Calculated properties

Formula; Symmetry; System; Method; Remark; Result
tetragonal potassium azide; I4/mcm; under uniaxial strain of -3% in the [100] direction; PET-OMAD-S (machine-learned potential); -; "energy relative to the unstrained structure 1.786 meV/atom; σ_uniaxial (tensile > 0) -1.167 GPa"
Ga3P2As; I-4m2; biaxially strained by -3% in the (001) plane; r2SCAN; -; "energy relative to the unstrained structure 18.48 meV/atom; avg. in-plane stress (+ = tension) -4.752 GPa"
In4N3P; Cm; -; r2SCAN; -; formation enthalpy -0.04 eV per atom
InCuGe; F-43m; -; optB88-vdW; -; "electronic DOS in a window of about ±0.2 eV centered on the Fermi energy 0.302 states/eV per atom; mean Fermi velocity ⟨vF⟩ 8.663 10⁵ m/s"
nitrogen; C2221; at 2 GPa; HSE06+D3; doubtful: two programs disagree under rVV10; lowest q = 0 optical phonon frequency ν_opt (minus sign if imaginary) 46.10 cm-1
rock-salt NaBr; Fm-3m; +2% uniaxial strain along [110]; LDA; -; conduction-band effective mass 0.29 m_e
GaBiSeO6; P312; same cell size and shape as BiGaTeO6; r2SCAN; -; "lowest q = 0 optical phonon frequency ν_opt (minus sign if imaginary) 45.38 cm-1; average electronic part of the relative permittivity 5.248; mean long-wavelength refractive index 2.291; birefringence n∥ − n⊥ relative to the optic axis 0.019"
Cu3AsTe2Se2; C2; under uniaxial strain of +3% in the [001] direction; HSE06; -; V/N 24.2 Å3/atom
Zn5MgS3Se3; P3m1; -; PET-OMat-S (machine-learned potential); -; "C44 23.51 GPa; Poisson's ratio (Hill) 0.299; longitudinal sound velocity vl (polycrystalline) 4.771 km s⁻¹; isotropic aggregate VS 2.556 km s⁻¹; Debye temperature ΘD from the average sound velocity 301.6 K"
Rb2CaMgF6; Fm-3m; -; SevenNet-0+D3(BJ) (machine-learned potential); -; lowest q = 0 optical phonon frequency ν_opt (minus sign if imaginary) 74.37 cm-1
MnPt; Pm-3m; -; PBEsol; not the ground state; magnetization M 2.22 μ_B/atom
Cu4Zr2Se3S3; Cm; -; vdW-DF-cx; doubtful: it includes the strain energy of another functional's geometry; formation enthalpy -0.85 eV per atom
ordered Pd5Zn0.5Hg0.5; C2/m; -; r2SCAN; -; "ρ_calc 12.12 g cm⁻³; nearest-neighbor distance averaged over all atoms 2.722 Å; length of lattice vector a 9.210 Å; b-axis length 8.316 Å; length of lattice vector c 4.825 Å; ∠(a, c) of the conventional cell 99.57 degrees"
1T-titanium diselenide; -; -; PBEsol+DMFT; -; "max. long-lived d moment (PM state) 0.072 μ_B; largest unscreened (instantaneous) d-shell local moment 1.468 μ_B; quasiparticle mass enhancement 1.099"
Sn3Pb2BeTe6; C2/m; -; HSE06; doubtful: it includes the strain energy of another functional's geometry; formation enthalpy -0.24 eV per atom
Cu3Rb2KAs2; R-3m; -; HISS; -; conduction-band effective mass 0.46 m_e